* a regular Si-O bond near the interface of HfO2/SiO2 on Si(110), 1.0 Å into the amorphous SiO2 from interface 1, the upper (110) face of Si against SiO2, total charge 0, reaction: among the atoms of Si-O + HF, a step that breaks O-H and F-H and forms O-H, Si-F, O-Hf and Si-F: DFT (r2SCAN) (remark: one path at one site in one model; not checked against measurements) energy of the reaction-path starting point relative to the neutral site and HF at infinite separation -0.12 eV, EFS − E(site⁰) − E(HF, gas) 0.34 eV
* copper in Fm-3m, no. 225, (100) cleavage through a layer of substitutional S on Cu sites, 1 S per 4 primitive in-plane unit cells (planar density 3.92 × 10¹⁴ cm⁻²), electrically neutral cell, fracture plane between layers initially 1.79 Å apart: RPBE on rescaled r2SCAN geometries (remark: not checked against measurements) change in unrelaxed cleavage energy per S atom with respect to the pristine crystal -1.13 eV, maximum traction under rigid separation (estimated at the r2SCAN peak-traction opening) 13.6 GPa, relative shift of the maximum traction from the pure-crystal value, estimated at the opening of maximum traction in r2SCAN -25.4 %
* COOH on F-precovered Ru(0001) (11.8 F/nm²), supercell area of 1.02 nm²: optB88-vdW//rev-vdW-DF2 (remark: the same calculation in rev-vdW-DF2 missed its lab check on clean surfaces) ΔEf (vs. H2O(g), CH4(g), H2(g)) 1.67 eV, weakening of adsorption relative to the clean surface (positive if weaker) 0.71 eV
* two-dimensional MoS2 monolayer, one impact of a neutral 50 eV Ar atom, angle to normal: 55°, impact parameters: 1.18 Å and 1.53 Å (two top-layer S atoms), slab temperature: 0 K, depth origin: topmost host atom, positive downward: r2SCAN molecular dynamics (remark: one trajectory, not a mean) kinetic energy of the substrate at t = 139.5 fs 7.38 eV, kinetic energy of the substrate at t = 679.6 fs 6.69 eV